MACE-MPA-0 (machine-learned potential) gives HfZrN (Cmmm) (-2.4% biaxial strain in the (100) plane, other dimensions held) an E(ε) − E(0) of 27.71 meV per atom and a ⟨σ∥⟩ (tension positive) of -12.46 GPa.
PBE gives InGaAl4Sb6 (P3m1) (-0.8% biaxial strain in the (0001) plane) an E(ε) − E(0) of 1.388 meV per atom and a ⟨σ∥⟩ (tension positive) of -0.870 GPa.
MACE-MPA-0+D3(BJ) (machine-learned potential) gives BaCaTi2O6 (Imm2) ((001)-plane biaxial strain: +2%) an E(ε) − E(0) of 10.45 meV per atom and a ⟨σ∥⟩ (tension positive) of 6.608 GPa.
PBE predicts that La2O2Te (I4/mmm) (-2% biaxial strain in the (001) plane) has an E(ε) − E(0) of 9.411 meV per atom and a ⟨σ∥⟩ (tension positive) of -3.328 GPa.
EAM (force field) gives Fe2PtPdNi8 (P2/m) ((001)-plane biaxial strain: +1%) an E(ε) − E(0) of 2.162 meV per atom and a ⟨σ∥⟩ (tension positive) of 2.986 GPa.
PBE predicts that Sr2ScTaO6 (P4/mmm) (+5.4% shear, axes [110] and [001]) has an E(ε) − E(0) of 8.356 meV per atom and a shear stress σs of 3.728 GPa.
rigid-ion Morse (force field) gives karrooite (magnesium dititanate) ((001)-plane biaxial strain: +0.5%) an E(ε) − E(0) of 0.619 meV per atom and a ⟨σ∥⟩ (tension positive) of 1.689 GPa.
r2SCAN predicts that GeBiSbTe4 (C2/m) ((010)-plane biaxial strain: -1%) has an E(ε) − E(0) of 1.758 meV per atom and a ⟨σ∥⟩ (tension positive) of -0.837 GPa.
MACE-MPA-0 (machine-learned potential) gives MgCd2ZnO4 (Cm) (-2.25% uniaxial strain parallel to [100]) an E(ε) − E(0) of 1.881 meV per atom and a tension-positive uniaxial stress of -1.811 GPa.
LDA predicts that WMoSe4 (P-6m2) ((0001)-plane biaxial strain: +1.5%) has an E(ε) − E(0) of 6.003 meV per atom and a ⟨σ∥⟩ (tension positive) of 3.434 GPa.
GFN1-xTB (tight binding) predicts that Ga2AlAs3 (I-4m2) (+1% uniaxial strain parallel to [110]) has an E(ε) − E(0) of 0.402 meV per atom and a tension-positive uniaxial stress of 0.554 GPa.
PET-MAD-S 1.6 (machine-learned potential) gives 14H-silicon carbide (P3m1) (-0.8% uniaxial strain parallel to [11-20]) an E(ε) − E(0) of 0.917 meV per atom and a tension-positive uniaxial stress of -3.518 GPa.
LDA gives Pb5SeTe4 (R-3m) (-4.5% [11-20] uniaxial strain, lateral dimensions fixed) an E(ε) − E(0) of 19.75 meV per atom and a tension-positive uniaxial stress of -4.734 GPa.
vdW-DF2 gives PbSnSeTe (P4/mmm) (-3% biaxial strain in the (001) plane, other dimensions held) an E(ε) − E(0) of 21.61 meV per atom and a ⟨σ∥⟩ (tension positive) of -3.525 GPa.
PET-MAD-S 1.6 (machine-learned potential) gives Mg5Se2Te3 (C2/m) (+1.12% shear, axes [100] and [010]) an E(ε) − E(0) of 0.280 meV per atom and a shear stress σs of 0.358 GPa.
PBE+D3 gives Sn3Si (P3m1) ((0001)-plane biaxial strain: -1%) an E(ε) − E(0) of 2.112 meV per atom and a ⟨σ∥⟩ (tension positive) of -1.076 GPa.